DFT results

interstitial O in a stack of amorphous HfO2 sandwiched between TaN(001) electrodes, interface 1, 3.3 Å on the electrode side, density per area 8.0×10¹³ cm⁻²; LAK (remark: one site in one model); atoms-in-molecules (AIM) net charge on the oxygen atom -1.31 e
a free-standing (-101) film of 12 cation layers cut from monoclinic (P21/c) HfO2, bare; r2SCAN+rVV10 (remark: the same calculation in HSE06 missed its lab check; the k-mesh can miss a band edge); ionisation energy from the bulk band edge (mean of both faces) 6.99 eV
MoCl5 adsorbed on hydroxylated anatase TiO2(001), with 4.7 terminal OH per nm², coverage 0.78 per nm², intact; rev-vdW-DF2//r2SCAN+rVV10 (remark: not checked against measurements; the real surface's reconstruction is left out); E_ad (negative values indicate attraction to the surface) -1.12 eV
otherwise H-covered Si(001) with a (2×1) reconstruction, reaction SiH3CH3(g) → SiH3* + CH3* (dissociative adsorption) at neighbouring atoms of two dimers in one row (bare Ge and bare Ge), 2.36 nm² surface cell; rev-vdW-DF2//r2SCAN+rVV10 (remark: not checked against measurements); E_ads of the unreacted molecule (negative = bound) -0.56 eV; reaction energy ΔE, separated reactants → product -1.80 eV
surface dissociation step C2H2* + * → CHC* + H* on Al/Sc-terminated Al3Sc(111); harmonic transition-state theory on r2SCAN+rVV10//rev-vdW-DF2 (remark: the same calculation in rev-vdW-DF2 missed its lab check on barriers); log10 of the forward rate coefficient in s⁻¹ at 200 °C -1.2; log10 of the forward rate coefficient in s⁻¹ at 300 °C 1.4; log10 of the forward rate coefficient in s⁻¹ at 400 °C 3.2; log10 of the reverse rate coefficient in s⁻¹ per surface site at 300 °C, for unit coverages of the reacting species 2.5; log10 of the fraction of gas-phase collisions with the surface that lead to reaction at 300 °C 0.0
amorphous SiO2 with 4.1 OH/nm², band of the N-C stretch of CH2 bonded to C and N (mixed with the N-C stretch of CH3 bonded to N; skeletal bend at Hf bonded to two N and two O; 2 modes per cell) at the reacting site after the step O-H* + O-Hf(NEtMe)3* → (O)2Hf(NEtMe)2* + HNEtMe (earlier: Hf(NEtMe)4 binds at O-H and loses NEtMe as HNEtMe), cell area 1.5 nm²; PBEsol (remark: not checked against measurements; one small patch, and a learned potential made the glass; the product may have lower forms; rough, from few k-points); absolute IR intensity A per cell (E ∥ surface, both directions summed) 100 km/mol
bare W(110), reaction [C4H10O3P]H* + Hf(MeCp)2Me(OMe) → [C4H10O3P]Hf(MeCp)2(OMe)* + CH4 (Hf(MeCp)2Me(OMe) = methoxo(methyl)bis(methylcyclopentadienyl)hafnium) at a full inhibitor layer of butylphosphonic acid (bound by BuPO3H2 → PC4H10O3* + ½ H2; 5.4 per nm²), less one molecule per cell,, 1.48 nm² cell; rev-vdW-DF2//r2SCAN+rVV10 (remark: not checked against measurements; a spectator ligand has slipped on or left its metal; the reference layer relaxed to a lower form); E(adsorbed products) − E(separated reactants) 0.79 eV; E(separated products) − E(separated reactants) 0.63 eV
oxygen outdiffusion at the copper (110) surface, 1.8 O/nm², most stable site at 2.15–4.3 Å depth → most stable site at depth ≤ 2.15 Å; RPBE + harmonic transition-state theory on rescaled rev-vdW-DF2 geometries and vibrations; common logarithm of the first-order rate constant (s⁻¹) at 200 °C 9.0; common logarithm of the first-order rate constant (s⁻¹) at 300 °C 9.7; common logarithm of the first-order rate constant (s⁻¹) at 400 °C 10.2
scission of surface-bound CHCC into surface-bound CH and C2 on Mo(321); non-spin-polarized r2SCAN+rVV10//rev-vdW-DF2 in VASP (remark: the same calculation in rev-vdW-DF2 missed its lab check; these minima needn't be the lowest); E_a,fwd (from the adjacent pre-TS minimum) 0.236 eV; reverse activation energy relative to the adjacent product-side local minimum 0.803 eV
Pt adatom defect in free-standing monolayer phosphorene; HSE06 (remark: not checked against measurements); binding energy of the free neutral atom to the sheet (positive if bound) 4.32 eV
Yb-substituted polar orthorhombic ZrO2 with Yb on 6.25% of cation sites and 1.56% of the O sites vacant to compensate it, stress-free, one Zr30Yb2O63 SQS, monodomain, 1 = long axis, 3 = polarization direction with fluorite as the nonpolar reference; r2SCAN (remark: not checked against measurements); elastic tensor component C44 80 GPa; elastic tensor component C55 73 GPa; elastic tensor component C66 108 GPa
anatase TiO2:Ba,F (1 Ba replacing Ti, 2 F replacing O, 16-formula-unit cell), lowest-energy configuration in the search, zero-stress geometry, symmetry P-4m2, a ≤ b along the parent anatase axes; PBEsol (remark: the same calculation in PBEsol on the r2SCAN+rVV10 structure missed its lab check); optical dielectric constant ε_opt (E ∥ a) 6.19; electronic dielectric constant ε_∞ along b 6.19; high-frequency relative permittivity parallel to the c axis 5.86
GaP, interstitial carbon; DD-RSH-CAM; shortest C–P bond length, q = +1 1.75 angstrom; shortest C–P bond length, q = 0 1.75 angstrom; shortest C–P bond length, q = -1 1.74 angstrom; shortest C–P bond length, q = -2 1.79 angstrom
amorphous InGaZnO4 of low density (5.53 g/cm³), Ga atom (neighbours O at 1.83, 1.91 and 1.95 Å; H at 1.54 Å; nearest metal Ga at 2.68 Å; 1.54 Å from the defect) at interstitial H (charge -1; as H on metal; nearest metals Ga at 1.5 Å, Ga at 2.5 Å, Ga at 2.6 Å, Zn at 3.2 Å and Ga at 3.4 Å); HSE06 on r2SCAN geometries (remark: such values missed their lab check; a learned potential made the glass; usually not the lowest form at this charge; includes a lasting rearrangement of the glass); ⁷¹Ga quadrupole coupling constant (C_Q) 34.8 MHz; asymmetry parameter η of the electric field gradient tensor 0.67
beta-Si3N4, vacancy–magnesium complex (V_N–Mg_Si), at the N site with 3 Si neighbors (average distance 1.73 Å), spin moment 1 μB in the 0 charge state and 0 μB in the -1 charge state; HSE06 (remark: one charge is never the lowest (negative U); the carrier changes its orbital on the way; from an extrapolated curve; such barriers missed their lab check, and real ones can be far lower); nonradiative electron capture barrier in the Marcus approximation, charge state 0 before capture 1.90 eV; classical thermal barrier for hole capture from the 1D configuration-coordinate model, starting charge state -1 0.03 eV; activation barrier for capture of a hole at charge -1, Marcus model 0.04 eV
gaseous Co(PF3)2, name: bis(trifluorophosphine)cobalt; B2GP-PLYP-D3(BJ)//ωB97X-D3(BJ) (remark: not checked against measurements; a ground state's spin is unsure; spin-contaminated); E(neutral) − E(anion) at the anion's equilibrium geometry 1.41 eV